DFT results

Task: estimate the PBEsol result for the band of the umbrella of SiH3 bonded to Si (one mode per cell) at the reacting site after the step Si2H6(g) → Si2H5* + H* (at two bonded surface atoms (bare Si and bare Ge)) on otherwise hydrogen-covered silicon (110) face (1.3 nm² surface cell) (remark: not checked against measurements; the product may have lower forms; rough, from few k-points).
Answer: IIR per cell (in-plane, x + y) 290 km/mol

Q: What does rev-vdW-DF2 give for the band of the C-C stretch of CH2 bonded to C and Si (mixed with the C-C stretch of CH3 bonded to C; rock of CH3 bonded to C; one mode per cell) at the reacting site after the step O-H* + O-Si(nPr)Cl2* → (O)2Si(nPr)Cl* + HCl (earlier: Si(nPr)Cl3 binds at O-H and loses Cl as HCl) on amorphous SiO2 with 4.1 OH per nm² (1.5 nm² cell) (remark: not checked against measurements; one small patch, and a learned potential made the glass; the product may have lower forms)?
A: The infrared band strength per cell for out-of-plane polarisation is 0.7 km/mol.

Task: estimate the PBEsol result for the band of the Si-N stretch of NH2 bonded to Si (mixed with the motion of the slab's own bonds; rock of NH2 bonded to Si; 7 modes per cell) at the reacting site after the step N-MoF5* + N2H4 → N-MoF4(NHNH2)* + HF (earlier: MoF6 binds at N-H and loses F as HF; one surface proton had also moved) on β-Si3N4(0001) with 6.0 NH2 and 6.0 NH per nm² (1.5 nm² cell) (remark: not checked against measurements; the product may have lower forms).
Answer: infrared band strength per cell for out-of-plane polarisation 110 km/mol